Calculated properties

Crystal, System, Theory, Remark, Change in vacuum level on adsorption (after minus before) [eV]
non-crystalline Al2O3 carrying 7.2 fluorine atoms per nm² of surface, "reacted HfCl4 (split into Cl3Hf (on F and O) and Cl (on Al)), at a coverage of 0.90/nm²", r²SCAN on r²SCAN+rVV10 geometries, "one small patch, and a learned potential made the glass; the surface is metastable, as it has a lower form; other products may be lower", 0.05